Calculated properties

A 2D form of ZrPtS2Se2 (+4.5% uniaxial strain along a shortest lattice vector, other dimensions held) was studied in DFT-r2SCAN (remark: doubtful), where its electron affinity (EA) equals 5.34 eV.
Within DFT (LDA), a sheet of GeSc2Te4 is found to have an electron affinity (EA) of 4.75 eV.
A 2D form of In6TeSSe4 was studied in DFT-PBE (remark: doubtful), where its electron affinity (EA) equals 4.40 eV.
A sheet of CdBr2 was studied in DFT-r2SCAN, where its electron affinity (EA) equals 3.71 eV.
A 2D form of Hf2ZrS2Se4 (+2.25% uniaxial strain in its plane, at right angles to a shortest lattice vector) was studied in r2SCAN+rVV10 (remark: doubtful), where its electron affinity (EA) equals 4.97 eV.
A 2D form of WSSe was studied in DFT-PBEsol (remark: doubtful), where its electron affinity (EA) equals 3.48 eV.
Within DFT-HSE06, a 2D form of tin magnesium zinc oxide Sn6MgZnO8 (+2% biaxial strain in its plane) (remark: doubtful) is found to have an electron affinity (EA) of 1.91 eV.
A 2D form of zinc nickel bromide Zn3NiBr8 was studied in DFT-PBEsol, where its electron affinity (EA) equals 5.37 eV.
Within DFT-PBEsol, a sheet of Bi2InSbTe6 (remark: doubtful) is found to have an electron affinity (EA) of 4.80 eV.
Within PBEsol+D3, a 2D form of Bi4SeTe5 (+2% uniaxial strain along a shortest lattice vector) (remark: doubtful) is found to have an electron affinity (EA) of 4.87 eV.
A 2D form of NiClI (+1.2% biaxial strain in its plane) was studied in LDA+U (remark: doubtful), where its electron affinity (EA) equals 4.49 eV.
Within DFT-r2SCAN, a 2D form of GeSSe (+2% biaxial strain in its plane) (remark: doubtful) is found to have an electron affinity (EA) of 6.05 eV.
A sheet of Tl2O (+1.5% biaxial strain in its plane) was studied in DFT-r2SCAN, where its electron affinity (EA) equals 3.64 eV.
Within r2SCAN+D4, a 2D form of aluminum indium gallium sulfide AlIn4GaS6 (remark: doubtful) is found to have an electron affinity (EA) of 4.17 eV.
A 2D form of molybdenum sulfide MoS3 was studied in DFT (LDA), where its electron affinity (EA) equals 5.75 eV.
Within PBE+rVV10L, a 2D form of Ti2Cl3Br3 (remark: doubtful) is found to have an electron affinity (EA) of 5.01 eV.
A 2D form of molybdenum selenide MoSe2 (on the lattice of MoS2) was studied in DFT-PBE, where its electron affinity (EA) equals 3.76 eV.
Within HSE06@PBE, a sheet of InS (+3% uniaxial strain along a shortest lattice vector) is found to have an electron affinity (EA) of 4.29 eV.
Within DFT-PBEsol, a 2D form of indium gallium telluride InGaTe2 (remark: doubtful) is found to have an electron affinity (EA) of 3.97 eV.
A sheet of NbOBrI (-0.75% biaxial strain in its plane) was studied in PBE0@PBE, where its electron affinity (EA) equals 3.97 eV.
A 2D form of gold bromide AuBr (+1% biaxial strain in its plane) was studied in DFT-PBE, where its electron affinity (EA) equals 3.28 eV.
A 2D form of ZnSeO4 was studied in DFT-PBEsol, where its electron affinity (EA) equals 6.22 eV.
A sheet of ScSbSeTe2 (+2.4% biaxial strain in its plane) was studied in DFT-HSE06 (remark: doubtful), where its electron affinity (EA) equals 5.05 eV.
A 2D form of GeSe was studied in DFT-PBEsol, where its electron affinity (EA) equals 3.42 eV.